Simulation summary

Hf2Ni2Pt (P4/mbm) by r²SCAN -> B<sub>0</sub> 190 GPa
LiCN (Pnma) by r²SCAN -> B<sub>0</sub> 8 GPa
La<sub>6</sub>AsTe<sub>3</sub>S<sub>2</sub> (C2/m) by r2SCAN+rVV10 -> B<sub>0</sub> 69 GPa
Ag<sub>2</sub>CaGeSe<sub>4</sub> (I222) by r2SCAN+rVV10 -> B<sub>0</sub> 41 GPa
Au<sub>3</sub>AgSr<sub>4</sub> (Pmm2) by r²SCAN -> B<sub>0</sub> 39 GPa
CaSr<sub>2</sub>Ba<sub>8</sub> (C2/m) by r²SCAN -> B<sub>0</sub> 9 GPa
NbZr<sub>2</sub>ScC<sub>4</sub> (P2/m) by r²SCAN -> B<sub>0</sub> 233 GPa
Pd<sub>4</sub>LaSr<sub>2</sub>Ge<sub>4</sub> (Immm) by r²SCAN -> B<sub>0</sub> 86 GPa
Fe4Co5 (I4/mmm) by r²SCAN -> B<sub>0</sub> 196 GPa
PtAg<sub>2</sub>O<sub>4</sub> (C2/m) by r²SCAN -> B<sub>0</sub> 84 GPa
GaTa<sub>2</sub> (I4/mcm) by r²SCAN -> B<sub>0</sub> 204 GPa
CaAs2O6 (P-31m) by r²SCAN -> B<sub>0</sub> 133 GPa